Task: estimate the r2SCAN result for P at the Σ7 (321)[-111] symmetric tilt grain boundary in fcc Ir (one solute atom per 0.83 nm²) (remark: this method missed its lab check).
Answer: solute segregation energy to the lowest-energy site from a substitutional site in bulk Ir (negative if bound) -2.00 eV